Relaxed structures from a DFT study of InSb (F-43m); in shear on (111) along [1-10]

They can include metastable forms, forms that only their symmetry keeps from distorting, and reference structures, such as a clean host or a free molecule. Many lattices were held, and may come from another functional.

The crystal (1 In and 1 Sb atoms), relaxed in r2SCAN with its shear strain held at 1.4% and its other strains free:
2
Lattice="-2.2705 -1.341 3.7868 2.3658 -1.341 3.7868 0.0637 2.6759 3.7868" pbc="T T T"
Sb 0.043 -0.001 2.84
In 2.363 -1.341 3.787

The crystal (1 In and 1 Sb atoms), relaxed in r2SCAN with its shear strain held at 3.5% and its other strains free:
2
Lattice="-2.1972 -1.3471 3.7869 2.4365 -1.3471 3.7869 0.1583 2.6706 3.7869" pbc="T T T"
Sb 0.106 -0.006 2.839
In 2.43 -1.347 3.788

The crystal (1 In and 1 Sb atoms), relaxed in r2SCAN with its shear strain held at 7% and its other strains free:
2
Lattice="-2.0734 -1.368 3.787 2.5514 -1.368 3.787 0.3171 2.6544 3.787" pbc="T T T"
Sb 0.212 -0.02 2.838
In 2.538 -1.368 3.789

The crystal (1 In and 1 Sb atoms), relaxed in r2SCAN with its shear strain held at 10.5% and its other strains free:
2
Lattice="-1.9455 -1.4054 3.7905 2.6609 -1.4054 3.7905 0.4774 2.6235 3.7905" pbc="T T T"
Sb 0.317 -0.046 2.837
In 2.642 -1.406 3.797

The crystal (1 In and 1 Sb atoms), relaxed in r2SCAN with its shear strain held at 14% and its other strains free:
2
Lattice="-1.8156 -1.4525 3.7923 2.7693 -1.4525 3.7923 0.6366 2.5846 3.7923" pbc="T T T"
Sb 0.423 -0.079 2.833
In 2.744 -1.454 3.803

The crystal (1 In and 1 Sb atoms), relaxed in r2SCAN with its shear strain held at 17.5% and its other strains free:
2
Lattice="-1.6837 -1.5127 3.7937 2.8738 -1.5127 3.7937 0.7978 2.5352 3.7937" pbc="T T T"
Sb 0.528 -0.121 2.829
In 2.843 -1.515 3.811

The crystal (1 In and 1 Sb atoms), relaxed in r2SCAN with its shear strain held at 21% and its other strains free:
2
Lattice="-1.5526 -1.5759 3.7906 2.9782 -1.5759 3.7906 0.9599 2.4828 3.7906" pbc="T T T"
Sb 0.634 -0.165 2.82
In 2.941 -1.578 3.813

The crystal (1 In and 1 Sb atoms), relaxed in r2SCAN with its shear strain held at 24.5% and its other strains free:
2
Lattice="-1.4181 -1.6491 3.7841 3.0831 -1.6491 3.7841 1.1181 2.4212 3.7841" pbc="T T T"
Sb 0.741 -0.217 2.807
In 3.038 -1.652 3.815

The crystal (1 In and 1 Sb atoms), relaxed in r2SCAN with its shear strain held at 31.5% and its other strains free:
2
Lattice="-1.1488 -1.8169 3.7544 3.2896 -1.8169 3.7544 1.4375 2.2716 3.7544" pbc="T T T"
Sb 0.955 -0.34 2.765
In 3.229 -1.818 3.805

The crystal (1 In and 1 Sb atoms), relaxed in r2SCAN with its shear strain held at 35% and its other strains free:
2
Lattice="-1.0088 -1.9042 3.7308 3.3959 -1.9042 3.7308 1.5887 2.1893 3.7308" pbc="T T T"
Sb 1.066 -0.406 2.732
In 3.324 -1.903 3.797

The crystal (1 In and 1 Sb atoms), relaxed in r2SCAN with its shear strain held at 28% and its other strains free:
2
Lattice="-1.2838 -1.7295 3.7728 3.1862 -1.7295 3.7728 1.2783 2.3508 3.7728" pbc="T T T"
Sb 0.847 -0.275 2.79
In 3.134 -1.732 3.813

The crystal (1 In and 1 Sb atoms), relaxed in PBEsol with its shear strain held at 1.4% and its other strains free:
2
Lattice="-2.2559 -1.3325 3.7633 2.3517 -1.3325 3.7633 0.0623 2.6596 3.7633" pbc="T T T"
Sb 0.043 -0.001 2.822
In 2.348 -1.333 3.764

The crystal (1 In and 1 Sb atoms), relaxed in PBEsol with its shear strain held at 3.5% and its other strains free:
2
Lattice="-2.1838 -1.3382 3.7633 2.4213 -1.3382 3.7633 0.1576 2.6544 3.7633" pbc="T T T"
Sb 0.106 -0.005 2.822
In 2.415 -1.338 3.764

The crystal (1 In and 1 Sb atoms), relaxed in PBEsol with its shear strain held at 7% and its other strains free:
2
Lattice="-2.0611 -1.3607 3.763 2.5349 -1.3607 3.763 0.3164 2.6376 3.763" pbc="T T T"
Sb 0.211 -0.021 2.82
In 2.522 -1.361 3.765

The crystal (1 In and 1 Sb atoms), relaxed in PBEsol with its shear strain held at 10.5% and its other strains free:
2
Lattice="-1.9332 -1.3947 3.7662 2.6429 -1.3947 3.7662 0.4756 2.6109 3.7662" pbc="T T T"
Sb 0.316 -0.043 2.818
In 2.623 -1.396 3.773

The crystal (1 In and 1 Sb atoms), relaxed in PBEsol with its shear strain held at 14% and its other strains free:
2
Lattice="-1.8047 -1.4419 3.7674 2.7502 -1.4419 3.7674 0.6349 2.5715 3.7674" pbc="T T T"
Sb 0.421 -0.076 2.814
In 2.724 -1.444 3.779

The crystal (1 In and 1 Sb atoms), relaxed in PBEsol with its shear strain held at 17.5% and its other strains free:
2
Lattice="-1.6735 -1.5019 3.7661 2.8552 -1.5019 3.7661 0.7938 2.5223 3.7661" pbc="T T T"
Sb 0.527 -0.118 2.808
In 2.822 -1.504 3.783

The crystal (1 In and 1 Sb atoms), relaxed in PBEsol with its shear strain held at 21% and its other strains free:
2
Lattice="-1.5401 -1.5674 3.7624 2.9586 -1.5674 3.7624 0.9522 2.4689 3.7624" pbc="T T T"
Sb 0.633 -0.164 2.798
In 2.918 -1.57 3.787

The crystal (1 In and 1 Sb atoms), relaxed in PBEsol with its shear strain held at 28% and its other strains free:
2
Lattice="-1.2736 -1.7367 3.7346 3.1589 -1.7367 3.7346 1.2756 2.3197 3.7346" pbc="T T T"
Sb 0.847 -0.288 2.758
In 3.102 -1.737 3.778

The crystal (1 In and 1 Sb atoms), relaxed in PBEsol with its shear strain held at 24.5% and its other strains free:
2
Lattice="-1.4072 -1.6462 3.7521 3.0594 -1.6462 3.7521 1.1137 2.4013 3.7521" pbc="T T T"
Sb 0.74 -0.22 2.782
In 3.011 -1.649 3.785

The crystal (1 In and 1 Sb atoms), relaxed in RPBE with its shear strain held at 1.4% and its other strains free:
2
Lattice="-2.3256 -1.3715 3.8775 2.4239 -1.3715 3.8775 0.0645 2.7412 3.8775" pbc="T T T"
Sb 0.043 -0.001 2.908
In 2.421 -1.371 3.877

The crystal (1 In and 1 Sb atoms), relaxed in RPBE with its shear strain held at 3.5% and its other strains free:
2
Lattice="-2.2509 -1.3739 3.8783 2.4962 -1.3739 3.8783 0.1618 2.7401 3.8783" pbc="T T T"
Sb 0.108 -0.002 2.908
In 2.49 -1.374 3.879

The crystal (1 In and 1 Sb atoms), relaxed in RPBE with its shear strain held at 7% and its other strains free:
2
Lattice="-2.1225 -1.3972 3.8796 2.6143 -1.3972 3.8796 0.3225 2.7212 3.8796" pbc="T T T"
Sb 0.216 -0.018 2.907
In 2.602 -1.398 3.882

The crystal (1 In and 1 Sb atoms), relaxed in RPBE with its shear strain held at 10.5% and its other strains free:
2
Lattice="-1.9901 -1.4312 3.8827 2.729 -1.4312 3.8827 0.4826 2.6954 3.8827" pbc="T T T"
Sb 0.324 -0.04 2.906
In 2.71 -1.433 3.888

The crystal (1 In and 1 Sb atoms), relaxed in RPBE with its shear strain held at 14% and its other strains free:
2
Lattice="-1.8575 -1.4756 3.8865 2.8423 -1.4756 3.8865 0.6438 2.6571 3.8865" pbc="T T T"
Sb 0.432 -0.072 2.905
In 2.817 -1.477 3.897

The crystal (1 In and 1 Sb atoms), relaxed in RPBE with its shear strain held at 17.5% and its other strains free:
2
Lattice="-1.7232 -1.5261 3.887 2.9527 -1.5261 3.887 0.8062 2.6173 3.887" pbc="T T T"
Sb 0.541 -0.106 2.9
In 2.921 -1.529 3.902

The crystal (1 In and 1 Sb atoms), relaxed in RPBE with its shear strain held at 21% and its other strains free:
2
Lattice="-1.5859 -1.5829 3.8863 3.0619 -1.5829 3.8863 0.9668 2.5717 3.8863" pbc="T T T"
Sb 0.65 -0.144 2.893
In 3.023 -1.587 3.908

The crystal (1 In and 1 Sb atoms), relaxed in RPBE with its shear strain held at 24.5% and its other strains free:
2
Lattice="-1.4471 -1.649 3.8826 3.1715 -1.649 3.8826 1.1256 2.5171 3.8826" pbc="T T T"
Sb 0.76 -0.19 2.882
In 3.125 -1.654 3.912

The crystal (1 In and 1 Sb atoms), relaxed in RPBE with its shear strain held at 28% and its other strains free:
2
Lattice="-1.3086 -1.722 3.8741 3.2785 -1.722 3.8741 1.2873 2.4554 3.8741" pbc="T T T"
Sb 0.869 -0.242 2.868
In 3.224 -1.727 3.912

The crystal (1 In and 1 Sb atoms), relaxed in RPBE with its shear strain held at 31.5% and its other strains free:
2
Lattice="-1.1687 -1.7984 3.8609 3.3858 -1.7984 3.8609 1.4472 2.388 3.8609" pbc="T T T"
Sb 0.979 -0.297 2.848
In 3.323 -1.804 3.909

The crystal (1 In and 1 Sb atoms), relaxed in RPBE with its shear strain held at 35% and its other strains free:
2
Lattice="-1.0197 -1.8738 3.8406 3.4972 -1.8738 3.8406 1.594 2.3183 3.8406" pbc="T T T"
Sb 1.095 -0.352 2.818
In 3.421 -1.879 3.903

The crystal (1 In and 1 Sb atoms), relaxed in RPBE with its shear strain held at 33.25% and its other strains free:
2
Lattice="-1.0939 -1.836 3.8509 3.442 -1.836 3.8509 1.5199 2.3532 3.8509" pbc="T T T"
Sb 1.037 -0.325 2.833
In 3.372 -1.841 3.906

The crystal (1 In and 1 Sb atoms), relaxed in RPBE with its shear strain held at 30% and its other strains free:
2
Lattice="-1.2292 -1.7673 3.8666 3.3398 -1.7673 3.8666 1.3793 2.415 3.8666" pbc="T T T"
Sb 0.932 -0.275 2.856
In 3.281 -1.772 3.91
